MGGAC predicts that orthorhombic K2Cu2STe (#38) (in the unit cell of Rb2Cu2STe) has an electron effective mass of 0.42 electron masses. LMBJ predicts that CaAl2Te4 (I422) (+2% biaxial strain in the (110) plane) has an electron effective mass of 0.34 electron masses. HSE06+D3(BJ) gives CSe2 (Cmce) (at 3 GPa) an electron effective mass of 0.68 electron masses. SCAN+rVV10 gives orthorhombic In2O2ClBr (#25) (in the unit cell of Tl2O2ClBr) an electron effective mass of 0.31 electron masses. rSCAN predicts that MgGa2SiO6 (R3) has an electron effective mass of 0.34 electron masses. TASK gives Sc2Te3 (R-3c) (remark: doubtful) an electron effective mass of 1.11 electron masses. rVV10 gives C10F8 (P21/c) (+1.6% uniaxial strain along [010]) (remark: doubtful) an electron effective mass of 7.48 electron masses. DFT-r2SCAN predicts that rhombohedral GdCuF6 (gadolinium copper fluoride) (#166) (in the unit cell of LaCuF6) (remark: doubtful) has an electron effective mass of 1.23 electron masses. GAM gives monoclinic Ba2Cu2Cd2Te5 (barium copper cadmium telluride) (#12) an electron effective mass of 0.13 electron masses. DFT-PBEsol gives tetragonal NaCaIrH6 (sodium calcium iridium hydride) (#129) an electron effective mass of 0.52 electron masses. DFT-r2SCAN predicts that rhombohedral CaIn2GeO6 (#146) (R3 configuration, 60% heteroatomic pairs) has an electron effective mass of 0.29 electron masses. r2SCAN+rVV10 predicts that monoclinic GeH3BCl5PPb (#11) (at 1 GPa) has an electron effective mass of 1.05 electron masses. TASK gives orthorhombic AgC2N3 (#63) (ε_[001] = -1%, uniaxial) an electron effective mass of 0.49 electron masses. r2SCAN+D3(BJ) gives triclinic PdTe2Br6 (#2) (at 6 GPa) an electron effective mass of 0.46 electron masses. DFT-PBEsol predicts that 36H-SiC has an electron effective mass of 0.50 electron masses. As measured, SiC (alpha, wurtzite, P63mc) has an electron mass of 0.6 m_e (300 K). DFT-r2SCAN predicts that monoclinic C8H7SbO2 (#4) has an electron effective mass of 2.01 electron masses. DFT-r2SCAN predicts that rhombohedral Sr3As2 (strontium arsenide) (#167) has an electron effective mass of 0.21 electron masses. optB88-vdW gives C10H4F3NO2S (P21/c) (at 2 GPa) (remark: doubtful) an electron effective mass of 7.91 electron masses. r2SCAN+D3(BJ) gives orthorhombic O (#58) an electron effective mass of 2.27 electron masses. vdW-DF2 predicts that beta-TeO2 (Pbca) (at 2 GPa) has an electron effective mass of 0.54 electron masses. DFT-PBEsol predicts that Zn2SnGeN4 (Pmn21) has an electron effective mass of 0.10 electron masses. DFT-PBEsol predicts that rhombohedral Al7As3Sb4 (#160) has an electron effective mass of 0.14 electron masses. rSCAN predicts that trigonal Mg2CdZnO4 (magnesium cadmium zinc oxide) (#156) (biaxially strained by +2.4% in the (0001) plane) has an electron effective mass of 0.29 electron masses. DFT-r2SCAN gives trigonal KMgBiI6 (potassium magnesium bismuth iodide) (#149) an electron effective mass of 1.05 electron masses. vdW-DF-cx gives LuInCl6 (C2/m) an electron effective mass of 1.14 electron masses. DFT-PBEsol predicts that KTl2TaSe4 (I-42m) has an electron effective mass of 1.03 electron masses. DFT (LDA) gives Al2Ti2O7 (C2/m) an electron effective mass of 1.61 electron masses. rev-vdW-DF2 gives ScHSSe (Cmc21) (+3% biaxial strain in the (010) plane, other dimensions held) an electron effective mass of 1.11 electron masses. DFT-r2SCAN predicts that orthorhombic CaB4O7 (#63) has an electron effective mass of 0.78 electron masses. r2SCAN+rVV10 gives monoclinic C18H16S2 (#14) (at 1.5 GPa) an electron effective mass of 2.41 electron masses. DFT-r2SCAN gives wurtzite ZnO (P63mc) (+2.4% biaxial strain in the (10-10) plane, other dimensions held) an electron effective mass of 0.18 electron masses. In the lab, unstrained ZnO (wurtzite, P63mc) shows an electron mass of 0.24 m_e. DFT-HSE06 predicts that tetragonal BaCdAsF (#129) (ε_[001] = -1.5%, uniaxial) has an electron effective mass of 0.25 electron masses.